Calculated properties

| formula | system | functional | calculated band gap [eV] |
|---|---|---|---|
| Li-Al compound LiAl₃ | (100)-oriented film, ca. 10 Å thick, outermost aluminum exchanged for lead | r2SCAN | 0.00 |